r2SCAN gives Ba2SrSiO5 (I4/mcm) an average electron effective mass of 1.15 mₑ.
r2SCAN predicts that AgCuAl2Se4 (I-4) has an average electron effective mass of 0.16 mₑ.
PBEsol gives Mg4CdSSe4 (Imm2) an average electron effective mass of 0.18 mₑ.
r2SCAN-L gives Na2AlGaS4 (I-42m) (remark: doubtful) an average electron effective mass of 0.30 mₑ.
r2SCAN+D4 predicts that Cs2LaBiTe4 (P2/m) (remark: doubtful) has an average electron effective mass of 0.29 mₑ.
r2SCAN gives Sc2HfO5 (C2/c) (remark: doubtful) an average electron effective mass of 1.78 mₑ.
r2SCAN+D3(BJ) gives Zr2Te3SeCl4 (Cm) an average electron effective mass of 0.33 mₑ.
PBEsol gives GeSi4C4Sn (I-4) an average electron effective mass of 0.27 mₑ.
HSE06 predicts that BaLaF5 (C2/c) has an average electron effective mass of 0.71 mₑ.
PBEsol predicts that Cs2Mg2PAs (P4mm) has an average electron effective mass of 0.40 mₑ.
rVV10 gives Sn2ZrS4Se2 (P3m1) an average electron effective mass of 0.52 mₑ.
r2SCAN+SOC gives ordered SrSe0.25Te0.75 (Cmmm) (remark: doubtful) an average electron effective mass of 0.36 mₑ.
r2SCAN predicts that Sr2RuGaO6 (Fm-3m) (remark: not the ground state) has an average electron effective mass of 1.15 mₑ.
LDA predicts that Ga2AsPS6Se2 (P1) has an average electron effective mass of 0.90 mₑ.
MN12-L gives Be2Zn2TeSe3 (Pm) (remark: doubtful) an average electron effective mass of 0.33 mₑ.
HSE06 predicts that Li2Hg2TeSe (C2/m) has an average electron effective mass of 0.23 mₑ.